First-principles data

beta-Si3N4 in P63/m, Ag on Si's site, charge 0, spin 3/2, about Cs symmetry, nucleus: Si with 4 N at 1.72 to 1.73 Å, 1.73 Å from the atom with the most spin, the lower in axial coupling's size of 2 such; DD-PBE0 on HSE06 geometries (remark: the isotropic part lacks core polarization); isotropic hyperfine constant a(²⁹Si): 7.46 MHz; ²⁹Si anisotropic HFCC A_aniso (A∥ = A_iso + 2A_aniso): -0.43 MHz
divanadium nitride in P-31m, sodium in an interstitial position; RPBE on r2SCAN geometries (remark: not checked against measurements); Na defect formation energy (reference: elemental bulk Na): 7.38 eV
substitutionally Nb-doped MgZnO2 (Pmc21, 12.5% of Zn sites, 2.6×10²¹ cm⁻³), ordered alloy, periodic array of neutral dopants, at the undoped r2SCAN lattice, site symmetry m; r²SCAN (remark: not checked against measurements; the host is distorted throughout the cell; another form is close in energy, and other methods may prefer it); mean lattice strain Δa/a on cell relaxation: 1.096 %; εa, dopant-induced strain along a with the cell relaxed: -0.307 %; fractional change in lattice parameter b upon cell relaxation: 0.220 %; lattice strain Δc/c₀ at zero stress: 3.377 %; linear lattice strain per unit dopant concentration: 4.14 Å^3; theoretical band gap change due to dopant-induced lattice strain alone: -0.155 eV
perovskite BaTiO3 with 1 K for Ba and 1 Nb for Ti in 8 formula units, one quasi-random cell, stress-free, space group Cm, pseudocubic axes a ≤ b ≤ c; r2SCAN+rVV10 (remark: not checked against measurements; the cell is polar, so this may be a frozen ferroelectric's response; includes local shifts around the defects); ionic polarization calculated from formal charges: 21.8 μC cm⁻²
interstitial N near the interface of amorphous Al2O3 on amorphous InGaZn4O7, 1.7 Å into the amorphous InGaZn4O7 from interface 1, bonded to 1 Al + 2 O at charge +3, bonded to 1 O + 3 Zn at charge -1; HSE06 (remark: one site in one model; shallow levels aren't counted; a more oxidized form may be more stable; its depth differs with its charge); equilibrium trap charge state with EF at Ev of a-InGaZn4O7: 3 e; defect charge state with the Fermi level at the conduction band edge of amorphous InGaZn4O7: 2 e
HCl* → Cl* + H* on CoAl(110) (Al/Co-terminated) with 7.7 Cl/nm² preadsorbed, A = 0.91 nm²; rev-vdW-DF2 (remark: this method missed its lab check on clean surfaces' barriers; the saddle is mainly another motion than the bond's breaking; the clean surface's value is doubtful); ΔEa,app (covered − clean), with gas-phase reference states: 0.34 eV
one Na adatom on freestanding perfect 1H-WSe2 monolayer with the in-plane lattice expanded by 6% biaxially; r2SCAN+rVV10 (remark: this method missed its lab check); binding energy at the most stable site, relative to the free atom (positive = bound): 1.70 eV; energy at the penetration transition state, referenced to the free atom: 1.26 eV; most favorable site energy measured from bulk sodium: -0.57 eV; energy at the through-sheet saddle point with respect to bulk sodium: 2.39 eV
regular Si-O bond near the interface of HfO2/SiO2 on Si0.75Ge0.25(001) strained to Si, 1.7 Å into the amorphous SiO2 from interface 1, the upper (001) face of Si0.75Ge0.25 against SiO2, total charge 0, reaction: among the atoms of Si-O + H2O, a step that breaks Hf-O and O-H and forms O-H and Si-O; r2SCAN+rVV10 (remark: one path at one site in one model; an end point may not be fully relaxed; not checked against measurements); reaction energy: 2.38 eV
gallium nitride, complex formed by a gallium vacancy and a boron substitutional on gallium, lowest formation energy configuration for each q; HSE06 (remark: not checked against measurements); P_min (q = -1, EF at VBM), lowest principal value of the elastic dipole tensor Pij (P > 0 for expansion): -16.0 eV; elastic dipole P_mid (intermediate eigenvalue, positive for outward expansion of the crystal), charge -1, EF = VBM: -11.5 eV; P_max(q = -1, EF = E_VBM), largest eigenvalue of the elastic dipole tensor (positive = expansion): -9.3 eV
added Mg atom in a-SiOCN (11% H), lowest-energy site per supercell, averaged over supercells; r2SCAN+rVV10 on r2SCAN geometries (remark: not checked against measurements; the glass is a bond-switching model); (+2/0) defect level above the top of the valence band: 1.93 eV
amorphous In-Ga oxide (In:Ga = 1:2), In atom (bonded to 6 O; to 5 O without the defect; 2.80 Å from the defect) at interstitial H (charge -1; as a hydroxyl; nearest metals Ga at 2.4 Å, Ga at 2.5 Å, Ga at 2.6 Å, Ga at 2.6 Å and In at 2.8 Å); r²SCAN (remark: not checked against measurements; a learned potential made the glass; metals trap two of the electrons, and in HSE06 such forms are almost never as stable as charge +1; includes a lasting rearrangement of the glass; without the cell's charged background, about 0.2 eV higher per unit of positive charge; with the core hole its sign may differ); initial-state ΔBE(In 1s) vs. the In mean in the defect-free film: -0.36 eV; initial-state contribution to the In 1s binding energy shift, referenced to the same atom with no defect present: -0.14 eV
molybdenum in Im-3m, randomly placed Sb atoms on Mo sites, 3.0 defects per 100 lattice sites; GGA-PBEsol; typical dNN(Sb–Sb): 5.30 angstrom; typical nearest-neighbor distance from Sb to Mo: 2.76 angstrom; typical dNN(Mo–Mo): 2.68 angstrom